First-principles data

[r2SCAN] Co4Pt5Ni4 (I4/m): total magnetic moment per atom = 1.0 μB per atom
[r2SCAN] TaNb2W2Mo, film with its surfaces parallel to the (100) planes, about 10 Å thick (on the ordered crystal's own axes), with Co for the outermost Mo: total magnetic moment per atom = 0.1 μB per atom
[HSE06] Tl2MnCl6 (Fm-3m): total magnetic moment per atom = 0.3 μB per atom
[HSE06] GdPdSb (P63mc), (10-10) surface plane, 11.8 Å film: total magnetic moment per atom = 2.3 μB per atom